Calculated properties

crystal	system	functional	remark	result
amorphous SiCN:H with a hydrogen content of 21 at.% (simulation cell Si₄₆N₃₂C₂₆H₂₈)	one Cl2 molecule	rev-vdW-DF2 on r2SCAN+rVV10 geometries	not checked against measurements; the glass is a bond-switching model; for the intact gas, which may also react with the glass; in some cells the gas is partly an ion, which semilocal DFT favours	dissolution energy at the most favourable site (referenced to the free gas, negative for binding, 5-cell median) -0.31 eV
low-density a-SiO₂	one HCl molecule	PBE0-D3(BJ) on r2SCAN+rVV10 geometries	not checked against measurements; the glass is a bond-switching model	dissolution energy at the most favourable site (referenced to the free gas, negative for binding, 5-cell median) -0.41 eV
a-Si:H with 10 at.% H (H₁₂Si₁₀₈ model)	one CO2 molecule	PBE0-D3(BJ) on r2SCAN+rVV10 geometries	not checked against measurements; a learned potential made the glass; for the intact gas, which may also react with the glass	dissolution energy at the most favourable site (referenced to the free gas, negative for binding, 5-cell median) -0.16 eV
phosphosilicate glass (PSG) with P:Si = 1:8 (Si₃₂P₄O₇₄ model)	one HCl molecule	r2SCAN on r2SCAN+rVV10 geometries	not checked against measurements; the glass is a bond-switching model; for the intact gas, which may also react with the glass	dissolution energy at the most favourable site (referenced to the free gas, negative for binding, 5-cell median) -0.20 eV
organosilicate glass (SiCOH) with two methyl groups to three Si (modelled as Si27C18O45H54)	one Ar atom	rev-vdW-DF2 on r2SCAN+rVV10 geometries	not checked against measurements; the glass is a bond-switching model	dissolution energy at the most favourable site (referenced to the free gas, negative for binding, 5-cell median) -0.19 eV
amorphous SiOC (9 at.% C, no H, modeled as Si₄₂C₁₀O₆₄)	one N2 molecule	PBE0-D3(BJ) on r2SCAN+rVV10 geometries	not checked against measurements; the glass is a bond-switching model; for the intact gas, which may also react with the glass	dissolution energy at the most favourable site (referenced to the free gas, negative for binding, 5-cell median) -0.30 eV
organosilicate glass (SiCOH) with CH2 as a quarter of its bridges (modelled as Si32C16O48H32)	one HF molecule	r2SCAN on r2SCAN+rVV10 geometries	not checked against measurements; the glass is a bond-switching model	dissolution energy at the most favourable site (referenced to the free gas, negative for binding, 5-cell median) -0.47 eV
hydrogenated amorphous silicon nitride (SiN:H) with 20% H (modelled as Si44N62H26)	one H2O molecule	rev-vdW-DF2 on r2SCAN+rVV10 geometries	not checked against measurements; the glass is a bond-switching model; for the intact gas, which may also react with the glass	dissolution energy at the most favourable site (referenced to the free gas, negative for binding, 5-cell median) -0.65 eV
Nb₂O₅ glass	one H2 molecule	r2SCAN+rVV10	not checked against measurements; a learned potential made the glass	dissolution energy at the most favourable site (referenced to the free gas, negative for binding, 5-cell median) -0.16 eV; median of the minimum-energy-site solution energies of 5 cells (ZPVE included, free gas as reference, negative means bound) -0.05 eV
a-SiO₂ (1 OH per 6 Si, Si₃₆O₇₅H₆ supercell)	one HCl molecule	r2SCAN+rVV10	not checked against measurements; the glass is a bond-switching model	dissolution energy at the most favourable site (referenced to the free gas, negative for binding, 5-cell median) -0.47 eV; median of the minimum-energy-site solution energies of 5 cells (ZPVE included, free gas as reference, negative means bound) -0.42 eV
OSG (SiCOH) with one methyl group per three Si atoms (modeled as Si₃₀C₁₀O₅₅H₃₀)	one HCl molecule	rev-vdW-DF2 on r2SCAN+rVV10 geometries	not checked against measurements; the glass is a bond-switching model	dissolution energy at the most favourable site (referenced to the free gas, negative for binding, 5-cell median) -0.42 eV